formula & symmetry & case & theory & remark & principal ¹¹⁵In hyperfine value (smallest in size) [MHz] & principal ¹¹⁵In hyperfine value (middle in size) [MHz] & principal ¹¹⁵In hyperfine value (largest in size) [MHz] \\
\hline
InGaZnO$_{4}$ & P2/m & tungsten substitutional on indium neighboring a zinc-site vacancy, Ga and Zn ordered in rows, charge 0, spin 1/2, on the In site with 6 O at a mean 2.19 Å, about C1 symmetry, nucleus: In with 6 O at 2.15 to 2.23 Å, 3.34 Å from the atom with the most spin & HSE & sensitive to the k-mesh; the isotropic part lacks core polarization & 405 & 406 & 420 \\